Computed values

We ran evGW0@r²SCAN on V$_2$Mn$_3$O$_8$ (P$\bar{1}$) and found that its calculated E$_{gap}$ is 2.38 eV. When Sb2OSe2 (Cmc21) is calculated with DFT (LDA), the calculated E$_{gap}$ is 0.40 eV.